crystal	symmetry	system	method	calculated largest energy gap near the Fermi level [eV]	calculated occupied-unoccupied gap [eV]
trigonal GaAl2PAs2	P3m1	neutral antisite phosphorus on the arsenic sublattice (next to 4 Al), simulation box of 24 atoms	DFT (PBE)	1.267	1.267